Computed values

According to harmonic transition-state theory on optB88-vdW//rev-vdW-DF2, Mo–ligand bond breaking in Mo(N(CH3)2)4* to form Mo(N(CH3)2)3* and N(CH3)2* on the Si-terminated Mo5Si3(110) slab (remark: the same calculation in rev-vdW-DF2 missed its lab check on barriers; the barrier may be far too high, as the top wasn't joined to the reactant; no saddle, as the path falls straight to the products) has a log10 of the forward rate constant in s⁻¹ at 200 °C of 8.6, a log10 of the forward rate constant in s⁻¹ at 300 °C of 9.2, a log10 of the forward rate constant in s⁻¹ at 400 °C of 9.6, a lg(k_rev/s⁻¹) at 300 °C, site-normalised, unit coverages of -2.8 and a log10 of the reactive sticking coefficient at 300 °C of 0.0.
At the HISS level, the Va_{Si}-B_{C} complex in 4H-SiC (No. 186) (on the C h site and the Si h site, net spin polarization 0 μB in the +1 charge state and 1 μB in the 0 charge state) (remark: one charge is never the lowest (negative U); the same atoms are lower as another defect; the spin is unsure; it has rearranged away from the named sites) shows a ΔQ (+1/0) of 1.72 amu^½ Å and a largest shift in atomic position between the relaxed +1 and 0 charge states of 0.19 angstrom.
At the DD-r2SCAN level, the Cd_{Ga}-Ca_{Ga} complex in hexagonal GaN (total magnetic moment 1 μB for q = -1 and 0 μB for q = -2, metastable configuration at q = -2) (remark: the pair isn't bound at some charges) shows a ΔQ (-1/-2) of 2.09 amu^½ Å and a largest shift in atomic position between the relaxed -1 and -2 charge states of 0.17 angstrom.
At the ωB97M-V//ωB97X-D3(BJ) level, the gas-phase abstraction Rh(EtCp)(chd) + CH3 → Rh(cyclo[C(CH2CH2)CHCHCHCH])(chd) + CH4 (chd: 1,3-cyclohexadiene) (remark: this method missed its lab check on transition metals' reaction enthalpies) shows a H(products) − H(reactants) at 298 K of -16.9 kJ mol⁻¹, a Gibbs free energy of reaction at 100 °C and 1 bar of -16.5 kJ mol⁻¹, a Gibbs free energy of reaction at 200 °C and 1 bar of -16.4 kJ mol⁻¹, a Gibbs free energy of reaction at 300 °C and 1 bar of -16.3 kJ mol⁻¹ and a Gibbs free energy of reaction at 400 °C and 1 bar of -16.2 kJ mol⁻¹.
At the r²SCAN level, the point defect He_{i} in zinc-blende ZnS (No. 216) (at the energy minimum of the migration path) (remark: not checked against measurements) shows a relaxation volume of the defect with charge 0 of 4.5 Å³.
At the r2SCAN ΔSCF on r2SCAN+rVV10 geometries level, an O atom (bonded to H and C, and to La of the surface; donating an H bond to O) of intact adsorbed hexafluoroacetylacetone (enol) on bare hexagonal La2O3(0001) surface (0.83 nm⁻² coverage) (remark: its lab check passed, but had no case like this; the substrate's O line converged slowly; a little less sure, as it converged slowly) shows an O 1s binding energy shift relative to the substrate peak of 4.19 eV and an O 1s final-state shift vs. the substrate line of 1.77 eV.
At the r2SCAN+rVV10 level, a zero-bias junction of FE ZrO2(001) (Pca2_1) with O-terminated RuO2(100) on both sides (8 cation planes thick, rutile RuO2 strained to fit the film, abrupt single-domain model, polarization counted from cubic fluorite, polarized from bottom to top, with one O moved from the film's outermost layer into the electrode at the top interface, one per 80 Å², neutral cell, planes counted from the interface that the polarization points away from) (remark: not checked against measurements; an electrode reconstructed; the film's middle turned into the tetragonal phase) shows an average cation charge from Bader analysis in cation layer 7 of 2.68 e and an average cation charge from Bader analysis in cation layer 8 of 2.63 e.
At the r²SCAN level, a Zn atom (bonded to 3 O; to 4 O without the defect; 3.63 Å from the defect) at interstitial H (charge -1; as a hydroxyl; nearest metals Ga at 2.6 Å, Ga at 2.7 Å, In at 2.7 Å, In at 2.8 Å and In at 3.2 Å) in a-InGaZnO (In:Ga:Zn = 3:1:1) (remark: such values missed their lab check; a learned potential made the glass; metals trap two of the electrons, and in HSE06 such forms are almost never as stable as charge +1) shows a ⁶⁷Zn NQCC (C_Q) of 31.2 MHz and a quadrupole asymmetry parameter η of 0.36.
At the DD-PBE0 on HSE06 geometries level, C on O's site next to W on Hf's site in monoclinic HfO2 (P21/c) (charge -1, spin 1/2, on the O site with 4 Hf at a mean 2.20 Å, about C1 symmetry, nucleus: Hf with 7 O at 2.04 to 2.27 Å, 3.43 Å from the atom with the most spin) shows a spin density integrated over the atom's Voronoi cell of 0.003 electrons.
According to r²SCAN, polar orthorhombic (Pca21) ZrO2 with N on 1.56% of the anion sites and Cl on 1.56% of the anion sites (stress-free, Zr32O62NCl cell, uniform polarization reversal with the polar and spacer layers swapping roles) (remark: not checked against measurements; another path to the same state is lower) has a polarization reversal barrier of 69.8 meV per formula unit.
At the LAK with a full core hole on r2SCAN geometries level, an O atom (neighbours In at 2.04 Å (which has 5 O), In at 2.06 Å (6 O), In at 2.10 Å (5 O); 2.69 Å from the defect) at an O vacancy (charge 0; the missing O was bonded to 3 In and 1 Ga; nearest metals In at 1.7 Å, Ga at 1.8 Å, In at 2.2 Å, In at 2.6 Å and Ga at 3.0 Å) in amorphous indium gallium oxide with an atomic In:Ga ratio of 1:1 (1 eV line broadening, absolute energy scale set by the measured peak of ZnO) (remark: such values missed their lab check; a learned potential made the glass) shows an O K-edge absorption threshold (taken at a cross-section of 0.25 Mb) of 531.41 eV, an O K-edge XAS centroid (528–548 eV) of 538.76 eV, an O K-edge XAS peak position (1st of 3 peaks) of 532.8 eV, an energy of the 2nd of 3 peaks in the O K-edge XANES of 539.2 eV and an O K-edge photoabsorption peak location (no. 3 of 3) of 546.1 eV.
At the r²SCAN level, an O atom (neighbours Ga at 1.90 Å (which has 4 O), Zn at 1.99 Å (3 O), Zn at 2.12 Å (4 O), Ga at 2.34 Å (4 O); 2.42 Å from the defect) at an O vacancy (charge +1; the missing O was bonded to 2 Ga and 1 Zn; nearest metals Ga at 1.7 Å, Zn at 1.7 Å, Ga at 2.9 Å, Ga at 3.1 Å and Ga at 3.3 Å) in a-InGaZnO (In:Ga:Zn = 1:4:1) (remark: not checked against measurements; a learned potential made the glass; this form is never the stable one in HSE06) shows an isotropic hyperfine interaction constant of the ¹⁷O nucleus of -153 MHz, a ¹⁷O hyperfine principal value (smallest in magnitude) of -130 MHz, a principal ¹⁷O HFCC (middle in magnitude) of -131 MHz and a ¹⁷O hyperfine tensor eigenvalue of greatest magnitude of -198 MHz.